At the r²SCAN level, Cu<sub>3</sub>AsO<sub>4</sub> in #215 shows an electrons per atom (filled shells, O 2p) of 5.0 and a band centre from the Fermi level (filled shells, O 2p) of -6.29 eV.

At the r2SCAN+U level, Y3VO5(OH)3 in P21/m shows an electrons per atom (filled shells, Y 4d) of 1.1, a band centre from the valence band top (filled shells, Y 4d) of -4.37 eV, an electrons per atom (filled shells, V 3d) of 3.0, a band centre from the valence band top (filled shells, V 3d) of -3.75 eV, an electrons per atom (filled shells, O 2p) of 4.9 and a band centre from the valence band top (filled shells, O 2p) of -3.96 eV.

According to r2SCAN+rVV10, PdSeICl in #2 has an electrons per atom (filled shells, Cl 3p) of 5.4 and a band centre from the valence band top (filled shells, Cl 3p) of -3.53 eV.

According to r²SCAN, Ca<sub>3</sub>NbPd<sub>12</sub> in #123 has an electrons per atom (filled shells, Nb 4d) of 3.9, a band centre from the Fermi level (filled shells, Nb 4d) of -3.34 eV, an electrons per atom (filled shells, Pd 4d) of 9.4 and a band centre from the Fermi level (filled shells, Pd 4d) of -2.54 eV.

At the r2SCAN+rVV10 level, Rb<sub>2</sub>S<sub>2</sub> in #189 shows an electrons per atom (filled shells, Rb 4p) of 6.0, a band centre from the valence band top (filled shells, Rb 4p) of -10.80 eV, an electrons per atom (filled shells, S 3p) of 4.8 and a band centre from the valence band top (filled shells, S 3p) of -1.95 eV.

At the r²SCAN level, BiTeO<sub>4</sub> in #15 shows an electrons per atom (filled shells, Te 5p) of 1.4, a band centre from the Fermi level (filled shells, Te 5p) of -7.30 eV, an electrons per atom (filled shells, O 2p) of 4.8 and a band centre from the Fermi level (filled shells, O 2p) of -4.59 eV.

According to r2SCAN+rVV10, K<sub>2</sub>LiSrCl<sub>5</sub> in #36 has an electrons per atom (filled shells, K 3p) of 6.0, a band centre from the valence band top (filled shells, K 3p) of -11.16 eV, an electrons per atom (filled shells, Cl 3p) of 5.8 and a band centre from the valence band top (filled shells, Cl 3p) of -1.11 eV.

At the r²SCAN level, Ce(IO3)2F2 in Pna21 shows an electrons per atom (filled shells, Ce 5d) of 1.3, a band centre from the valence band top (filled shells, Ce 5d) of -3.59 eV, an electrons per atom (filled shells, Ce 4f) of 0.8, a band centre from the valence band top (filled shells, Ce 4f) of -1.91 eV, an electrons per atom (filled shells, I 5p) of 2.2 and a band centre from the valence band top (filled shells, I 5p) of -4.72 eV.

At the r²SCAN level, La<sub>2</sub>Pt<sub>4</sub>AlGe<sub>3</sub> in #115 shows an electrons per atom (filled shells, Al 3p) of 2.0, a band centre from the Fermi level (filled shells, Al 3p) of -3.38 eV, an electrons per atom (filled shells, Ge 4s) of 1.4, a band centre from the Fermi level (filled shells, Ge 4s) of -9.28 eV, an electrons per atom (filled shells, Ge 4p) of 2.8 and a band centre from the Fermi level (filled shells, Ge 4p) of -3.78 eV.

At the r2SCAN+U level, Na2TiVO5 in Cmc21 shows an electrons per atom (filled shells, Ti 3d) of 1.9, a band centre from the valence band top (filled shells, Ti 3d) of -4.15 eV, an electrons per atom (filled shells, V 3d) of 3.0, a band centre from the valence band top (filled shells, V 3d) of -3.85 eV, an electrons per atom (filled shells, O 2p) of 5.0 and a band centre from the valence band top (filled shells, O 2p) of -3.70 eV.

At the r²SCAN level, Zr<sub>3</sub>Pd<sub>4</sub>As<sub>4</sub> in #6 shows an electrons per atom (filled shells, Zr 4d) of 3.0, a band centre from the Fermi level (filled shells, Zr 4d) of -2.91 eV, an electrons per atom (filled shells, Pd 4d) of 9.2, a band centre from the Fermi level (filled shells, Pd 4d) of -3.67 eV, an electrons per atom (filled shells, As 4s) of 1.6 and a band centre from the Fermi level (filled shells, As 4s) of -11.98 eV.

According to r2SCAN+rVV10, B<sub>3</sub>N<sub>3</sub>H<sub>3</sub>Br<sub>3</sub> in #62 has an electrons per atom (filled shells, Br 4p) of 5.2 and a band centre from the valence band top (filled shells, Br 4p) of -1.35 eV.

According to r2SCAN+U+rVV10, Zn<sub>2</sub>CoBr<sub>6</sub> in #72 has an electrons per atom (filled shells, Zn 3d) of 10, a band centre from the valence band top (filled shells, Zn 3d) of -5.49 eV, an electrons per atom (filled shells, Co 3d) of 7.3, a band centre from the valence band top (filled shells, Co 3d) of -3.08 eV, an electrons per atom (filled shells, Br 4p) of 5.6 and a band centre from the valence band top (filled shells, Br 4p) of -1.51 eV.

According to r²SCAN, CaFe4Ge6 in I-42m has an electrons per atom (filled shells, Fe 3d) of 7.0, a band centre from the Fermi level (filled shells, Fe 3d) of -2.30 eV, an electrons per atom (filled shells, Ge 4s) of 1.5, a band centre from the Fermi level (filled shells, Ge 4s) of -8.75 eV, an electrons per atom (filled shells, Ge 4p) of 2.8 and a band centre from the Fermi level (filled shells, Ge 4p) of -3.53 eV.

At the r2SCAN+rVV10 level, C<sub>4</sub>H<sub>7</sub>CuNO<sub>5</sub> in #14 shows an electrons per atom (filled shells, N 2p) of 3.6, a band centre from the valence band top (filled shells, N 2p) of -5.57 eV, an electrons per atom (filled shells, H 1s) of 0.5, a band centre from the valence band top (filled shells, H 1s) of -6.18 eV, an electrons per atom (filled shells, Cu 3d) of 9.3 and a band centre from the valence band top (filled shells, Cu 3d) of -1.97 eV.

According to r2SCAN+U, Tl<sub>2</sub>NiVF<sub>6</sub> in #225 has an electrons per atom (filled shells, V 3d) of 3.4, a band centre from the valence band top (filled shells, V 3d) of -0.66 eV, an electrons per atom (filled shells, F 2p) of 5.7 and a band centre from the valence band top (filled shells, F 2p) of -5.83 eV.

According to r²SCAN, Ti<sub>5</sub>GaGe<sub>3</sub> in #193 has an electrons per atom (filled shells, Ti 3d) of 3.0, a band centre from the Fermi level (filled shells, Ti 3d) of -1.56 eV, an electrons per atom (filled shells, Ge 4s) of 1.4, a band centre from the Fermi level (filled shells, Ge 4s) of -8.94 eV, an electrons per atom (filled shells, Ge 4p) of 3.1 and a band centre from the Fermi level (filled shells, Ge 4p) of -2.99 eV.

According to r²SCAN, NbFeGe in #189 has an electrons per atom (filled shells, Nb 4d) of 4.4, a band centre from the Fermi level (filled shells, Nb 4d) of -2.82 eV, an electrons per atom (filled shells, Fe 3d) of 6.8, a band centre from the Fermi level (filled shells, Fe 3d) of -2.80 eV, an electrons per atom (filled shells, Ge 4s) of 1.3 and a band centre from the Fermi level (filled shells, Ge 4s) of -10.10 eV.

At the r2SCAN+rVV10 level, BaIn<sub>3</sub>Bi<sub>2</sub> in #12 shows an electrons per atom (filled shells, Ba 5p) of 6.0, a band centre from the Fermi level (filled shells, Ba 5p) of -14.13 eV, an electrons per atom (filled shells, In 5s) of 1.4, a band centre from the Fermi level (filled shells, In 5s) of -4.76 eV, an electrons per atom (filled shells, In 5p) of 1.8 and an electrons per atom (filled shells, Bi 6s) of 1.8.

According to r²SCAN, EuCuSb in #194 has an electrons per atom (filled shells, Eu 5d) of 1.6, an electrons per atom (filled shells, Eu 4f) of 6.9, a band centre from the Fermi level (filled shells, Eu 4f) of -0.34 eV, an electrons per atom (filled shells, Cu 3d) of 9.8, a band centre from the Fermi level (filled shells, Cu 3d) of -3.31 eV and an electrons per atom (filled shells, Sb 5s) of 1.5.

According to r²SCAN, EuVO<sub>4</sub> in #141 has an electrons per atom (filled shells, Eu 5d) of 1.1, a band centre from the valence band top (filled shells, Eu 5d) of -2.83 eV, an electrons per atom (filled shells, Eu 4f) of 6.1, a band centre from the valence band top (filled shells, Eu 4f) of -0.95 eV, an electrons per atom (filled shells, V 3d) of 2.9 and a band centre from the valence band top (filled shells, V 3d) of -3.24 eV.

At the r²SCAN level, Sc4MgAgGa2 in R-3m shows an electrons per atom (filled shells, Ga 4p) of 3.0 and a band centre from the Fermi level (filled shells, Ga 4p) of -2.29 eV.

According to r²SCAN, Ni<sub>8</sub>Al<sub>2</sub>Sb in #12 has an electrons per atom (filled shells, Sb 5p) of 3.6 and a band centre from the Fermi level (filled shells, Sb 5p) of -5.27 eV.

According to r²SCAN, Pd<sub>3</sub>Zn<sub>2</sub>Al in #164 has an electrons per atom (filled shells, Pd 4d) of 9.5, a band centre from the Fermi level (filled shells, Pd 4d) of -3.62 eV, an electrons per atom (filled shells, Zn 3d) of 10, a band centre from the Fermi level (filled shells, Zn 3d) of -7.62 eV, an electrons per atom (filled shells, Al 3p) of 2.5 and a band centre from the Fermi level (filled shells, Al 3p) of -3.96 eV.

According to r²SCAN, Ba<sub>4</sub>AlSbO<sub>8</sub> in #65 has an electrons per atom (filled shells, Ba 5p) of 5.9, a band centre from the valence band top (filled shells, Ba 5p) of -10.82 eV, an electrons per atom (filled shells, Al 3p) of 0.7, a band centre from the valence band top (filled shells, Al 3p) of -3.71 eV, an electrons per atom (filled shells, Sb 5s) of 0.7 and a band centre from the valence band top (filled shells, Sb 5s) of -8.19 eV.

At the r²SCAN level, Mg<sub>17</sub>AgZn<sub>11</sub> in #8 shows an electrons per atom (filled shells, Ag 4d) of 9.9, a band centre from the Fermi level (filled shells, Ag 4d) of -5.59 eV, an electrons per atom (filled shells, Zn 3d) of 10 and a band centre from the Fermi level (filled shells, Zn 3d) of -7.68 eV.

According to r2SCAN+rVV10, KC<sub>6</sub>O<sub>3</sub>NH<sub>2</sub>Cl<sub>2</sub> in #2 has an electrons per atom (filled shells, K 3p) of 6.0, a band centre from the valence band top (filled shells, K 3p) of -12.51 eV, an electrons per atom (filled shells, C 2p) of 2.5, a band centre from the valence band top (filled shells, C 2p) of -5.58 eV, an electrons per atom (filled shells, O 2p) of 4.5 and a band centre from the valence band top (filled shells, O 2p) of -4.04 eV.

According to r²SCAN, Ta4Nb3Co6 in R-3m has an electrons per atom (filled shells, Ta 5d) of 4.1, a band centre from the Fermi level (filled shells, Ta 5d) of -2.45 eV, an electrons per atom (filled shells, Nb 4d) of 4.4, a band centre from the Fermi level (filled shells, Nb 4d) of -2.36 eV, an electrons per atom (filled shells, Co 3d) of 7.8 and a band centre from the Fermi level (filled shells, Co 3d) of -2.30 eV.

According to r²SCAN, Mg2MoNi9 in R3m has an electrons per atom (filled shells, Mo 4d) of 5.4, a band centre from the Fermi level (filled shells, Mo 4d) of -3.33 eV, an electrons per atom (filled shells, Ni 3d) of 8.9 and a band centre from the Fermi level (filled shells, Ni 3d) of -1.95 eV.

According to r2SCAN+rVV10, C12H12ClNO5 in P21 has an electrons per atom (filled shells, C 2p) of 2.6, a band centre from the valence band top (filled shells, C 2p) of -4.94 eV, an electrons per atom (filled shells, H 1s) of 0.7, a band centre from the valence band top (filled shells, H 1s) of -5.50 eV, an electrons per atom (filled shells, O 2p) of 4.6 and a band centre from the valence band top (filled shells, O 2p) of -3.61 eV.

According to r²SCAN, BaCu2GeS4 in I-42m has an electrons per atom (filled shells, Ge 4p) of 2.2, an electrons per atom (filled shells, S 3p) of 4.9 and a band centre from the valence band top (filled shells, S 3p) of -3.77 eV.

At the r²SCAN level, MgPd9Sn2 in P4/mmm shows an electrons per atom (filled shells, Pd 4d) of 9.4, a band centre from the Fermi level (filled shells, Pd 4d) of -2.60 eV, an electrons per atom (filled shells, Sn 5s) of 1.4, a band centre from the Fermi level (filled shells, Sn 5s) of -7.49 eV, an electrons per atom (filled shells, Sn 5p) of 2.4 and a band centre from the Fermi level (filled shells, Sn 5p) of -4.22 eV.